Calculations on an isolated TiO₂(001) slab of 6 cation planes built from the α-PbO₂-like Pbcn phase (indexed on a 4.5 × 5.5 × 4.9 Å cell, 2×1 cell, with 3 H2O taken up on each face per 50 Å² cell) with LDA on r²SCAN+rVV10 geometries (remark: not checked against measurements; these methods wrongly put other TiO2 phases below rutile) yield an E − E(bulk P42/mnm rutile + free H₂O) at 0 K of -83.9 meV per cation and an excess energy of the underlying bulk polymorph over bulk rutile (P42/mnm) of -28.2 meV per cation.